* OH-terminated α-cristobalite SiO2(101), 4.9 single SiOH/nm², reaction O-VOCl2* + H → O-VOCl* + HCl (ligand's removal by a hydrogen atom; following O-H* + VOCl3 → O-VOCl2* + HCl; the grafted V is bonded to one O of the surface), 1.63 nm² cell: r2SCAN+rVV10 (remark: not checked against measurements) adsorption energy prior to reaction, negative for binding -0.04 eV, reaction energy from separated reactants to separated products -1.41 eV, reaction energy from separated reactants to adsorbed products, before desorption -1.80 eV, desorption energy of the gaseous product 0.39 eV
* 2×1-reconstructed Si(001), otherwise H-terminated, reaction AsCl3(g) → AsCl2* + Cl* (dissociative adsorption) at neighbouring atoms of two dimers in one row (bare Si and bare Si), 2.36 nm² cell: rev-vdW-DF2//r2SCAN+rVV10 (remark: not checked against measurements) adsorption energy prior to reaction, negative for binding -1.03 eV, reaction energy relative to the separated reactants -3.29 eV